Computed values

vdW-DF-cx predicts that a sheet of NbSSe [R3m] (2 layers) (remark: doubtful) has a work function of 5.85 eV.
r2SCAN+SOC predicts that a (11-20) slab of Hf1 Se1 (approx. thickness 9 Å, Te instead of the outermost Se) has an electronic density of states near the Fermi level (within about 0.2 eV) of 0.497 states/eV per atom.